Simulation summary

At the MACE-MPA-0 (machine-learned potential) level, Li₂RhO₃ (#71) shows an atomic volume of 9.2 A^3/atom.
According to PET-MAD-S 1.6 (machine-learned potential), LuZn₂ (#191) has an atomic volume of 18.6 A^3/atom.